DFT results

formula & system & theory & remark & result \\
\hline
amorphous Al2O3 with 7.2 OH per nm² & surface Al atom (bonded to 5 O, and to N of the adsorbate; 1.8 Å below the adsorbate-free surface's top heavy atom) beside intact adsorbed NMe3, coverage 0.90 per nm² & HSE06 ΔSCF on r2SCAN+rVV10 geometries & one small patch, and a learned potential made the glass; the surface is metastable, as it has a lower form & core-level Al 2p3/2 binding-energy shift (relative to the substrate's own line) 0.61 eV \\
clean NiAl(110) & surface Al atom (bonded to 6 Ni and 2 Al, and to O of the adsorbate; 0.2 Å above the adsorbate-free surface's top heavy atom) beside reacted MoOCl4 (split into Cl3MoO (on Al and Ni) and Cl (on Al and Ni)), coverage 1.08 per nm² & r2SCAN ΔSCF on r2SCAN+rVV10 geometries & its lab check passed, but had no case like this; other products may be lower & core-level Al 2p3/2 binding-energy shift (relative to the substrate's own line) 0.52 eV; initial-state part of the Al 2p3/2 shift (relative to the substrate's own line) 0.55 eV; final-state (screening) part of the Al 2p3/2 shift (relative to the substrate's own line) -0.03 eV \\
clean RuAl(110) & surface Al atom (bonded to 6 Ru and 2 Al, and to F of the adsorbate; level with the adsorbate-free surface's top heavy atom; one of 2 alike) beside reacted MoF6 (split into F5Mo (on Al and Ru) and F (on Al and Ru)), coverage 1.00 per nm² & PBEsol ΔSCF on r2SCAN+rVV10 geometries & its lab check passed, but had no case like this; other products may be lower & core-level Al 2p3/2 binding-energy shift (relative to the substrate's own line) 0.73 eV \\
bare AlN(10-10) & surface Al atom (bonded to 4 N; 0.8 Å below the surface's top heavy atom; one of 6 alike) & r2SCAN ΔSCF on r2SCAN+rVV10 geometries & its lab check passed, but had no case like this & core-level Al 2p3/2 binding-energy shift (relative to the substrate's own line) -0.39 eV; initial-state part of the Al 2p3/2 shift (relative to the substrate's own line) -0.55 eV; final-state (screening) part of the Al 2p3/2 shift (relative to the substrate's own line) 0.16 eV \\
amorphous SiO$_2$ surface at a coverage of 4.1 OH per nm² & Al atom (in C2H6Al; bonded to 2 C, and to 2 O of the surface) of reacted AlMe3 (split into C2H6Al (on O) and CH3 (on Si)), coverage 0.69 per nm² & r2SCAN ΔSCF on r2SCAN+rVV10 geometries & not checked against measurements; one small patch, and a learned potential made the glass; the surface is metastable, as it has a lower form; other products may be lower & core-level Al 2p3/2 binding-energy shift (relative to Al bonded to 3 C in gaseous AlMe3) -0.24 eV; initial-state part of the Al 2p3/2 shift (relative to Al bonded to 3 C in gaseous AlMe3) 0.56 eV; final-state (screening) part of the Al 2p3/2 shift (relative to Al bonded to 3 C in gaseous AlMe3) -0.80 eV \\